Computed values

Q: What does GGA-PBEsol give for a neutral Ga vacancy (site 1 of 2) in defect chalcopyrite HgGa2Se4 (space group I-4) (35-atom cell)?
A: The mean radial displacement of the defect's first coordination shell (positive outward) is -0.319 angstrom and the maximum host-atom displacement is 0.895 angstrom.

Task: estimate the GGA-PBE result for MgCd<sub>3</sub>Se<sub>2</sub>Te<sub>2</sub> (space group P3m1).
Answer: θ<sub>D</sub>^el 173.9 K

Q: What does GGA-PBEsol give for V<sub>Ga</sub><sup>0</sup> in CuPt-ordered In<sub>0.5</sub>Ga<sub>0.5</sub>Sb (28-atom supercell)?
A: The computed energy of the lowest unoccupied state relative to the highest occupied state is 0.000 eV.

Q: What does GGA-PBEsol give for V<sub>B</sub><sup>0</sup> in Mg<sub>3</sub>B<sub>2</sub>O<sub>6</sub> (space group Pnnm) (44-atom supercell)?
A: The net spin magnetic moment per cell is 2.999 μB.

Q: What does HSE06@PBE give for the (100) surface of CsPbBr3 (space group I4/mcm) (4.2 Å film)?
A: The electron affinity (EA) is 3.7 eV.

Q: What does GGA-PBEsol give for CoAg<sub>2</sub>Cu (space group C2/m)?
A: The lattice constant a is 8.843 angstrom, the b is 2.680 angstrom, the unit cell dimension c is 4.774 angstrom, the density ρ is 10.06 g/cc, the average nearest-neighbor distance is 2.675 angstrom and the β angle of the conventional unit cell is 99.23 °.

Q: What does GGA-PBE give for a film, in (100) orientation, of vanadium(IV) oxide (VO<sub>2</sub>) (approx. thickness 9 Å, Se instead of the outermost O)?
A: The density of states within about 0.2 eV of the Fermi energy is 0.466 states/eV per atom, the spin polarisation of the electronic states near the Fermi level is 71.74 % and the maximum spin magnetic moment on a single atom is 1.431 μB.

Task: estimate the RPBE result for zinc-blende Sn<sub>0.5</sub>Si<sub>0.5</sub>.
Answer: compression modulus 52 GPa

Q: What does GGA-PBEsol give for F substituting for O in GeSiN2O (space group Cc) (1 in 6)?
A: The lattice constant a is 9.382 angstrom, the b is 5.662 angstrom, the unit cell dimension c is 5.004 angstrom, the mean dopant-site bond length (CN = 2) is 2.056 angstrom and the change in average atomic volume is 2.054 %.

Task: estimate the MS2 result for Fe substituting for Au in Au (space group Fm-3m) (1 in 27) (remark: doubtful: it includes the strain energy of another functional's geometry).
Answer: substitution energy 0.4 eV

Task: estimate the PBE+D3(BJ) result for ordered GaSe<sub>0.75</sub>S<sub>0.25</sub> (space group P3m1) (+2% biaxial strain in the (0001) plane).
Answer: lattice constant a 3.812 angstrom and unit cell dimension c 15.55 angstrom

Task: estimate the GGA-PBE result for a (11-20)-oriented surface of NaLiAl<sub>2</sub>S<sub>4</sub> (space group P3m1) (7.7 Å thick film).
Answer: ionization potential (IP) 5.8 eV

Task: estimate the r²SCAN result for a (001)-oriented surface of TiMo<sub>2</sub>Si<sub>6</sub> (space group C222) (19.5 Å thick film).
Answer: density of states within about 0.2 eV of the Fermi energy 0.382 states/eV per atom

Task: estimate the WC result for a (11-20)-oriented surface of WC-type vanadium mononitride (5.4 Å thick film).
Answer: vacuum work function 3.8 eV
Experimentally, VN (Fm-3m) has a work function of 3.56 eV.

Task: estimate the PBE+D3(BJ) result for an ultrathin sheet of ReMoS<sub>2</sub>Se<sub>2</sub> (space group C2/m) (2L).
Answer: computed energy gap 0.0 eV

Q: What does WC give for a sheet of TiSnS2Se2 (remark: doubtful)?
A: The vacuum work function is 5.6 eV.

Task: estimate the GGA-PBEsol result for GaAl<sub>2</sub>P<sub>2</sub>As (space group Cm).
Answer: mean electronic dielectric constant ε<sub>∞</sub> 9.554 and directionally averaged long-wavelength refractive index 3.091

Q: What does LDA give for V<sub>Al</sub><sup>0</sup> (site 2 of 2) in ordered Ga<sub>0.25</sub>Al<sub>0.75</sub>N (space group C222) (in-plane biaxial strain of -2.4%, (110) orientation (pseudocubic {100}), 32-atom simulation cell) (remark: doubtful: the moment doesn't fit the electron count, so bands are partly filled on this k-mesh)?
A: The net spin magnetic moment per cell is 0.500 μB and the maximum spin magnetic moment on a single atom is 0.255 μB.

Task: estimate the LDA result for V<sub>Ta</sub><sup>0</sup> in TaSiC<sub>2</sub> (space group R3m) (28-site supercell, all Δμ = 0 relative to the elemental phases) (remark: doubtful: it includes the strain energy of another functional's geometry).
Answer: defect formation enthalpy ΔH<sub>f</sub> 4.0 eV

Q: What does GGA-PBE give for YNi2Ge2 (space group I4/mmm)?
A: The density of states within about 0.2 eV of the Fermi energy is 0.676 states/eV per atom.

Task: estimate the PBE+D3(BJ) result for H<sub>i</sub><sup>0</sup> in tetragonal stannous oxide (32-atom supercell).
Answer: maximum host-atom displacement 0.510 angstrom

Q: What does revPBE give for a (0001) film of Zr (about 8 Å thick, with Fe for the outermost Zr)?
A: The computed energy gap is 0.0 eV.

Q: What does PBE+D3(BJ) give for a (110) film of TlAs (about 9 Å thick, with P for the outermost As)?
A: The electron affinity (EA) is 4.6 eV.

Task: estimate the r²SCAN+rVV10 result for a (010)-oriented surface of tantalum(V) oxide (Ta<sub>2</sub>O<sub>5</sub>) (space group Pmmn) (19.5 Å thick film).
Answer: ionization potential (IP) 5.9 eV

Q: What does LDA give for Ga<sub>3</sub>Al<sub>9</sub>O<sub>17</sub>N (space group P1)?
A: The maximum spin magnetic moment on a single atom is 0.884 μB.

Task: estimate the PBE0@PBE result for a (10-10)-oriented surface of wurtzite aluminium nitride (13.5 Å thick film).
Answer: computed energy gap 4.7 eV
In experiments on bulk AlN (2H, P63mc), the band gap is 6.2 eV (direct).

Task: estimate the LDA result for N<sub>S</sub> (site 1 of 3) in Sn<sub>2</sub>PtS<sub>6</sub> (space group P-3m1) (on 1 of 24 sublattice sites).
Answer: computed energy of the lowest unoccupied state relative to the highest occupied state 0.136 eV

Q: What does r²SCAN give for Ga<sub>Co</sub> in Co<sub>3</sub>PtGeSi<sub>3</sub> (space group R3) (16.7% Ga doping)?
A: The density of states within about 0.4 eV of the Fermi energy is 0.437 states/eV per atom.

Q: What does GGA-PBE give for Ru<sub>2</sub>Ir (space group Immm)?
A: The average volume per atom is 14 A^3/atom.

Task: estimate the WC result for a (11-20)-oriented surface of ordered GaP<sub>0.2</sub>As<sub>0.8</sub> (space group R3m) (7.9 Å thick film).
Answer: ionization potential (IP) 5.0 eV

Task: estimate the PBE+D3(BJ) result for 4H-tin(IV) sulfide (space group P6<sub>3</sub>mc).
Answer: heat of formation -0.6 eV atom⁻¹
In the lab, SnS2 (P-3m1) shows a formation enthalpy of -36.7 kcal/mol (298 K).

Task: estimate the MACE-MPA-0 (machine-learned potential) result for V<sub>O</sub><sup>0</sup> (site 4 of 4) in SnHf<sub>2</sub>SiO<sub>8</sub> (space group Imm2) (24-site supercell, all Δμ = 0 relative to the elemental phases).
Answer: defect formation enthalpy ΔH<sub>f</sub> 4.2 eV